Computed values

Formula, Symmetry, Method, Remark, Bulk over shear modulus, Longitudinal sound speed [km/s], Transverse sound speed [km/s], Mean sound speed [km/s], Debye temperature [K], Minimum lattice thermal conductivity [W/(m K)]
Co3Te2Se2, C2/m, r2SCAN meta-GGA, "metallic, and in good metals electrons carry most of the heat", 1.68, 4.19, 2.41, 2.68, 301, 0.71
Sc5Au4Ga, P4/mmm, r2SCAN meta-GGA, "metallic, and in good metals electrons carry most of the heat", 2.75, 4.16, 2.06, 2.31, 257, 0.64
Sr2AuSb, Fm-3m, r2SCAN+rVV10, -, 1.67, 3.36, 1.94, 2.16, 206, 0.42
Ti5MoSn2, I4/mmm, r2SCAN meta-GGA, "metallic, and in good metals electrons carry most of the heat", 2.42, 5.46, 2.82, 3.16, 362, 0.91
hexagonal Ba₅GaAl₅, P-6m2, r2SCAN meta-GGA, "metallic, and in good metals electrons carry most of the heat", 1.66, 3.51, 2.03, 2.25, 210, 0.41
tetragonal HfTi₂Al₅, I4/mmm, r2SCAN meta-GGA, "metallic, and in good metals electrons carry most of the heat", 1.37, 6.70, 4.08, 4.50, 528, 1.3
Mn11Pd21, P4/mmm, r2SCAN meta-GGA, "metallic, and in good metals electrons carry most of the heat", 2.55, 4.83, 2.45, 2.75, 333, 0.90
tetragonal MoFePt₆, P4/mmm, r2SCAN meta-GGA, "metallic, and in good metals electrons carry most of the heat", 2.58, 4.63, 2.34, 2.62, 317, 0.85
orthorhombic Ca₃Pd₂Pt, Cmmm, r2SCAN meta-GGA, "metallic, and in good metals electrons carry most of the heat", 2.76, 3.80, 1.88, 2.11, 226, 0.55
Ca2La3Sb3, P63/mcm, r2SCAN+rVV10, "metallic, and in good metals electrons carry most of the heat", 1.73, 4.01, 2.29, 2.54, 239, 0.48
La2Mg4CoPd, Amm2, r2SCAN meta-GGA, "metallic, and in good metals electrons carry most of the heat", 1.97, 4.20, 2.31, 2.58, 268, 0.60
tetragonal LaPd₄Al₈, I4/mmm, r2SCAN meta-GGA, "metallic, and in good metals electrons carry most of the heat", 1.69, 6.14, 3.53, 3.92, 458, 1.1